DFT results

one added water molecule (whole or as two hydroxyls) in amorphous In-Ga oxide (In:Ga = 1:5), at a site beside a void where it rests at charge 0 as two hydroxyls, with O bonded to Ga at 1.85 Å, Ga at 2.17 Å, and O bonded to Ga at 1.87 Å, Ga at 1.94 Å by HISS (remark: a learned potential made the glass; not checked against measurements, and a related check on crystals missed; one site in one model) -> E_2OH − E_molecule -0.10 eV
amorphous InGaZnO4 (cooled at 3 K/ps), Zn atom (bonded to 4 O; 2.86 Å from the defect) at interstitial H (charge +1; as a hydroxyl; nearest metals Ga at 2.3 Å, Ga at 2.7 Å, In at 2.8 Å, Zn at 2.9 Å and In at 3.0 Å) by DFT-r2SCAN (remark: not checked against measurements; a learned potential made the glass; includes a lasting rearrangement of the glass; without the cell's charged background, about 0.2 eV higher per unit of positive charge; with the core hole its sign may differ) -> Zn 1s XPS binding energy shift (initial-state approximation) referenced to the mean of all Zn sites in the defect-free film 0.18 eV, defect-induced initial-state shift in the Zn 1s binding energy of the same atom -0.04 eV
gas-phase reaction GeH3(NiPr2) → GeH4 + iPrN=CMe2 by r2SCAN-D4//PBE0-D3(BJ) (remark: not checked against measurements) -> one-step enthalpy of the transition state relative to the reactants at 298 K 277.9 kJ/mol
ZrO2 (polar orthorhombic Pca2₁) doped with Lu on 6.25% of the cation sublattice and charge-balanced by vacancies on 1.56% of O sites, zero stress, one Zr30Lu2O63 special quasirandom structure (SQS) by DFT-HSE06 (remark: not checked against measurements) -> calculated band-gap energy (counting any defect levels) 4.9 eV
sulfur adatom on free-standing single-layer phosphorene by DFT-HSE06 (remark: such sites, shapes and spins missed their lab check) -> total spin magnetisation (q = 0) 0.0 μB, nearest-neighbor distance of the S atom (to P) in the 0 charge state 1.94 Å, height of the S atom above the outermost atomic plane (q = 0) 1.66 Å, S Bader charge, charge state 0 -0.86 e
HCl on an otherwise clean Ta(110) surface, coverage 0.81 per nm², reacted: split into Cl (on Ta) and H (on Ta), 1 Cl-H bond opened by RPBE (remark: the same calculation in r2SCAN+rVV10 missed its lab check; other products may be lower) -> reactive chemisorption energy, gas-phase reference (negative = exothermic) -2.96 eV
pristine Ru(0001), reaction C2H5O* + H2 → EtOH + H* at a full inhibitor layer of ethanol (bound by EtOH → C2H5O* + ½ H2; 5.7 per nm²), surface cell area 1.57 nm², p = 10 Pa by transition-state theory on optB88-vdW//r2SCAN+rVV10 (remark: r2SCAN+rVV10 missed its lab check on layers' densities and losses; a barrierless path may exist; a higher saddle may lie on the way; includes a rearrangement of the surface; the adsorbed molecule has a nearly broken bond; the loss may only thin the layer) -> lg(r_net / s⁻¹) per site, competing pathways excluded, T = 150 °C -0.6, lg(r_net / s⁻¹) per site, competing pathways excluded, T = 250 °C 0.4, lg(r_net / s⁻¹) per site, competing pathways excluded, T = 350 °C 0.8, lg(r_net / s⁻¹) per site, competing pathways excluded, T = 450 °C 1.0
pristine Mo(110), reaction Mo(MeCp)(CO)2(NO) → Mo(MeCp)(CO)2(NO)* (between the inhibitors; Mo(MeCp)(CO)2(NO) = dicarbonyl(methylcyclopentadienyl)(nitrosyl)molybdenum) at a full inhibitor layer of (dimethylamino)trimethylsilane (bound by SiMe3(NMe2) → SiC5H14N* + ½ H2; 2.0 per nm²), 1.54 nm² supercell by rev-vdW-DF2//r2SCAN+rVV10 (remark: not checked against measurements; the inhibitors move aside, over an unknown barrier; the top may be a constrained point on the way into the layer) -> saddle-point energy relative to the isolated reactants -0.08 eV, activation energy from the adsorbed state 0.35 eV
α-Al2O3, Ge_Al-v_O associate, q = +1 by DFT-r2SCAN (remark: such values missed their lab check, which had only other elements) -> Al 2p binding energy shift relative to defect-free bulk in the initial-state approximation (single atom 2.3 Å from the defect centre) 0.57 eV, Al 2p binding energy shift relative to defect-free bulk in the initial-state approximation (single atom 2.4 Å from the defect centre) 0.75 eV, Al 2p binding energy shift relative to defect-free bulk in the initial-state approximation (single atom 2.6 Å from the defect centre) 0.66 eV
the gas-phase reaction Ta(OMe)5 + H2O → Ta(OH)(OMe)4 + MeOH by transition-state theory on ωB97M(2)//PBE0-D3(BJ) (remark: not checked against measurements; the saddle lies below the separated products; the reactants first form a complex; the barrier from the reactants' complex may be much higher) -> decadic logarithm of the rate per molecule (s⁻¹) at T = 200 °C with 100 Pa of the co-reactant 3.5, decadic logarithm of the rate per molecule (s⁻¹) at T = 300 °C with 100 Pa of the co-reactant 3.2, decadic logarithm of the rate per molecule (s⁻¹) at T = 400 °C with 100 Pa of the co-reactant 3.0
beta-Si3N4 (No. 176), B_Si-C_Si associate, charge +1, spin 1, about Cs symmetry, nucleus: N with 1 B at 1.61 Å and 1 Si at 1.81 Å, with the most spin by PBEsol on HSE06 geometries -> isotropic part of the nitrogen-14 hyperfine tensor 18.6 MHz, b(¹⁴N) in A∥ = a + 2b -16.9 MHz, C_Q(¹⁴N) -2.31 MHz, Voronoi atomic spin population ρ 1.334 electrons
gaseous MoBr(CO)3⁻, singlet, anion of: bromotricarbonylmolybdenum by ωB97X-D3(BJ) -> interatomic distance d(Mo-Br) 2.540 Å, distance from central Mo to ligand C 1.902 Å, smallest Br–Mo–C valence angle 129 degrees, largest Br–Mo–C bond angle 130 degrees, C–Mo–C valence angle 84 degrees
gas-phase reaction LaCl2(NEt2) → LaCl2 + NEt2 by a collision-limit estimate on ωB97M(2)//PBE0-D3(BJ) (remark: not checked against measurements) -> log10 of an upper bound on the high-pressure rate constant in s⁻¹ at 200 °C -21.8, log10 of an upper bound on the high-pressure rate constant in s⁻¹ at 300 °C -14.7, log10 of an upper bound on the high-pressure rate constant in s⁻¹ at 400 °C -9.7
methylated amorphous SiO2 with 2.8 Si-CH3/nm² and 1.4 OH/nm² (model of SiOCH), reaction O-H* + SiMe2Cl2 → O-SiMe2Cl* + HCl (SiMe2Cl2 = dichlorodimethylsilane), surface cell area 1.45 nm², p = 10 Pa by transition-state theory on optB88-vdW//r2SCAN+rVV10 (remark: r2SCAN+rVV10 missed its lab check on sticking probabilities; one patch of a glass that a learned potential made; the slab may have a lower form) -> Arrhenius parameter E_a for the rate constant from the adsorbed state at 250 °C 1.13 eV, log10 k_fwd (k_fwd in s⁻¹, adsorbed reactant) at 250 °C 0.7, log10(k_−1/s⁻¹) for the reverse step at 250 °C -1.3, base-10 logarithm of the reactive sticking coefficient, 250 °C -9.4
Zn/Zr co-substituted wurtzite AlN with cation-site fractions of 8.33% Zn and 8.33% Zr, (0001) film, equibiaxial strain +2%, one SQS realization, cell contents Al40Zn4Zr4N48 by DFT-r2SCAN (remark: the same calculation in r2SCAN+rVV10 missed its lab check) -> squared thickness-mode coupling factor k_t² 13.6 %
the reaction CCC* → C2* + C* on Ni-terminated δ-Ni2Si(100) (axes b < a < c) by RPBE//rev-vdW-DF2 (remark: the surface itself rearranges) -> forward barrier E_a,fwd, referenced to the adsorbed reactant 1.51 eV
an adlayer of CH3C on N/Ti-terminated TiN(100), 1.07 nm² cell by rev-vdW-DF2 -> work function at a coverage of 4.7 per nm² 3.36 eV, mean Bader partial charge summed over each adsorbate, at 4.7 adsorbates per square nanometer -0.23 e, work function at a coverage of 5.6 per nm² 3.41 eV, mean Bader partial charge summed over each adsorbate, at 5.6 adsorbates per square nanometer -0.23 e, work function at a coverage of 6.5 per nm² 3.41 eV, mean Bader partial charge summed over each adsorbate, at 6.5 adsorbates per square nanometer -0.23 e
CO2 adsorbed on the Mo/N-terminated (001) surface of β-Mo2N by rev-vdW-DF2 -> closest O(ads)–Mo(surf) contact 2.09 Å, closest C(ads)–Mo(surf) contact 2.16 Å, r(O–C) within the adsorbate 1.31 Å
α-quartz GeO2 (No. 152), v_Ge-H_i associate, most favourable atomic arrangement for each defect charge by DFT-HSE06 (remark: not checked against measurements) -> E(0/-1) - E_VBM 3.05 eV, pressure coefficient of the (0/-1) transition level relative to the valence band maximum -10 meV/GPa, d(E_C − E_T)/dp, 0/-1 level 66 meV/GPa
substrate-free ZrO2 film with a thickness of 8 cation layers, cut parallel to the (011) plane of the polar Pca21 crystal, P along c, adsorption of 1 NH2⁻ on the P+ surface and 1 H⁺ on the P− surface per 38 Å² by one-shot HSE06 on r2SCAN+rVV10 orbitals and geometries (remark: not checked against measurements; sensitive to the arrangement of H; the k-mesh can miss a band edge) -> E_ea relative to the bulk conduction-band edge (positively polarised face) 2.11 eV, χ (bulk CBM, P⁻ surface) 1.26 eV
H2SO4-assisted hydrolysis of the Si–N bond in the silicon nitride cluster model Si(OH)3-NHSiH3 in aqueous solution, associative route in 1 M pre-associated etchant with 3 extra explicit solvent waters by PBE0-D3(BJ)/SMD//B3LYP-D4 (remark: this method missed its lab check; the change with temperature is unreliable; ωB97M-V's Si-N barriers are far below those from measured etch rates) -> log10 k (Eyring, per bond, k in s⁻¹, 80 °C, 1 M preassociated etchant) 7.1, log10 k (Eyring, per bond, k in s⁻¹, 160 °C, 1 M preassociated etchant) 6.3
CdS (No. 186), Na_Cd at the (0001) I2 stacking fault, q = -1 by HSE06 on r2SCAN geometries (remark: not checked against measurements) -> dopant segregation energy at the site closest to the fault plane, taken from the side of the polar fault with the lower dopant energy, negative values meaning segregation is favored 0.041 eV, dopant segregation energy at the most favorable site near the fault, taken from the side of the polar fault with the lower dopant energy, negative values meaning segregation is favored 0.009 eV
gas-phase addition reaction of MoOCl4 with HCl giving Mo(OH)Cl5 by ωB97M-V//ωB97X-D3(BJ) (remark: not checked against measurements) -> H(TS) − H(separated reactants) at 298 K on the singlet (S = 0) surface 119.2 kJ/mol
solid Ga3(NMe2)3H6, molecular crystal, SG P21/c, 4 f.u./primitive cell by r2SCAN+rVV10//rev-vdW-DF2 (remark: the same calculation in rev-vdW-DF2 missed its lab check on differences between like compounds; melting and decomposition are ignored) -> log10 of the 25 °C saturation vapor pressure in Pa -1.0, log10 of the 75 °C saturation vapor pressure in Pa 1.2, log10 of the 125 °C saturation vapor pressure in Pa 2.9, T_sub at a vapor pressure of 1 Torr 373 K
rock salt GaN with Sc on 45.8% of the cation sites, stress-free, one quasi-random Ga26Sc22N48 cell by r2SCAN+rVV10 (remark: this method missed its lab check) -> ΔE vs. wurtzite (B4) 182.2 meV per formula unit
amorphous In-Ga-Zn-O (In:Ga:Zn = 1:1:4), O atom (bonded to 1 In, 1 Ga and 2 Zn; 2.99 Å from the defect) at an O vacancy holding one H (charge -1; as H on metal; the missing O was bonded to 1 In, 1 Ga and 1 Zn; nearest metals Ga at 2.0 Å, In at 2.1 Å, Zn at 2.4 Å, In at 3.2 Å and Zn at 3.5 Å) by LAK on r2SCAN geometries (remark: such values missed their lab check; a learned potential made the glass; it may ionize in a larger cell; metals trap two of the electrons, and in HSE06 such forms are almost never as stable as charge +1) -> NQCC C_Q for ¹⁷O -1.85 MHz
nitrogen-on-oxygen substitutional defect in amorphous indium-gallium-zinc oxide (In:Ga:Zn molar ratio of 5:1:6), former O site (originally 3 × Zn at 1.94/1.97/2.03 Å, 1 × In at 2.10 Å), E_F at CB edge, vs. 1/2 N2 and 1/2 O2 by HSE06 (relaxed in HSE06) (remark: a learned potential made the glass; not checked against measurements, and a related check on crystals missed; one site in one model) -> formation energy in charge state +1 5.39 eV, formation energy in charge state 0 4.95 eV, formation energy in charge state -1 4.51 eV
ZrO2 (polar orthorhombic Pca2₁) doped with Al on 6.25% of the cation sublattice and charge-balanced by vacancies on 1.56% of O sites, (001)-oriented film at -1% epitaxial strain, biaxial, one Zr30Al2O63 special quasirandom structure, uniform switching through the Pbcm phase, oxygen ions passing through the cation planes by DFT-PBEsol (remark: not checked against measurements) -> ferroelectric switching barrier 122.2 meV per formula unit, energy of the switched state relative to the initial state, with the dopant sites unchanged 14.6 meV per formula unit, spontaneous polarization P_s (half the switched charge along c) 71.0 μC/cm2
aqueous Si-O scission with the HF/H3O⁺ pair as the etchant (Si(OH)3-OSi(OH)3 cluster for SiO2), with 3 extra waters treated explicitly, 1 mol L⁻¹ preassembled etchant, via an associative path other than the lowest path identified by ωB97M-V/SMD//B3LYP-D4 (remark: this method missed its lab check) -> ΔG‡ at 25 °C (maximum rise in G from the reactants or any prior minimum) 58.6 kJ/mol
monoclinic HfO2 (No. 14), C_O, C relaxed away from the three-coordinate oxygen site, resembling a vacancy–interstitial complex, +4 charge state by DFT-r2SCAN -> interatomic distance between C and the closest of the hafnium atoms neighboring it or its unrelaxed position 2.51 Å, C–Hf bond-stretching force constant (closest Hf atom among the neighbours of C and of its original site) 2.9 eV/Å², interatomic distance from C to its 2nd nearest Hf among the neighbours of C and of its original site 2.52 Å, C–Hf stretching force constant for the 2nd nearest Hf atom among the neighbors of C and of its initial site 3.6 eV/Å², distance r(C–Hf) to the 3rd nearest of the Hf atoms adjacent to C or to its site before relaxation 2.65 Å, C–Hf stretching force constant for the 3rd nearest Hf among the neighbors of C and of its initial site 3.4 eV/Å²
gas-phase dissociative electron attachment e⁻ + Ge(NHMe)4 → Ge(NHMe)3⁻ + NHMe by ωB97M-V//ωB97X-D3(BJ) (remark: not checked against measurements) -> thermodynamic threshold energy at 0 K 1.76 eV
pristine Cu(111), reaction [C8H17S]* + HfCp(NMe2)3 → NMe2* + [C8H17S]Hf(C5H5)(NMe2)2 (HfCp(NMe2)3 = (cyclopentadienyl)tris(dimethylamido)hafnium) at a full inhibitor layer of 1-octanethiol (bound by OctSH → C8H17S* + ½ H2; 6.1 per nm²), less one molecule per cell,, 1.48 nm² supercell by rev-vdW-DF2//r2SCAN+rVV10 (remark: not checked against measurements; a lower path may exist; from a constrained structure, not a true saddle) -> saddle-point energy relative to the isolated reactants 6.30 eV, activation energy from the adsorbed state 6.80 eV